Calculated properties

We ran optB88-vdW on WC-type ruthenium monoboride and found that its resistivity times mean free path, ρλ (in the basal plane) is 8.059 10⁻¹⁶ Ω m² and its resistivity times mean free path, ρλ (along c) is 25.22 10⁻¹⁶ Ω m².
When Au1 Ir1 La1 (P-6m2, hexagonal) is calculated with r²SCAN, the resistivity times mean free path, ρλ (in the basal plane) is 12.75 10⁻¹⁶ Ω m² and the resistivity times mean free path, ρλ (along c) is 25.86 10⁻¹⁶ Ω m².
We ran r²SCAN on Cu1 Pd1 (P3m1, trigonal) (at the lattice parameters of RhPd) and found that its resistivity times mean free path, ρλ (in the basal plane) is 6.794 10⁻¹⁶ Ω m² and its resistivity times mean free path, ρλ (along c) is 14.82 10⁻¹⁶ Ω m².
We ran r²SCAN on In (I4/mmm) (+2% uniaxial strain along [001], other dimensions held) and found that its resistivity times mean free path, ρλ (in the basal plane) is 7.778 10⁻¹⁶ Ω m² and its resistivity times mean free path, ρλ (along c) is 7.103 10⁻¹⁶ Ω m².
We ran r²SCAN on Lu2 Mg1 Zn1 (P4/mmm, tetragonal) (at the lattice parameters of MgLa2Zn) and found that its resistivity times mean free path, ρλ (in the basal plane) is 14.42 10⁻¹⁶ Ω m² and its resistivity times mean free path, ρλ (along c) is 17.06 10⁻¹⁶ Ω m².
We ran r²SCAN on Hf1 Li2 (P6/mmm, hexagonal) and found that its resistivity times mean free path, ρλ (in the basal plane) is 16.98 10⁻¹⁶ Ω m² and its resistivity times mean free path, ρλ (along c) is 10.85 10⁻¹⁶ Ω m².
We ran GGA-PBEsol on Cu1 Ge1 Sr1 (P-6m2, hexagonal) and found that its resistivity times mean free path, ρλ (in the basal plane) is 10.96 10⁻¹⁶ Ω m².
We ran GGA-PBEsol on LaGeAl3 (I4mm) and found that its resistivity times mean free path, ρλ (in the basal plane) is 19.02 10⁻¹⁶ Ω m², its resistivity times mean free path, ρλ (along c) is 12.81 10⁻¹⁶ Ω m², its Poisson's ratio (Hill average) is 0.347, its longitudinal speed of sound in a polycrystal is 4.800 km/s, its transverse speed of sound in a polycrystal is 2.324 km/s and its elastic Debye temperature is 285.1 K.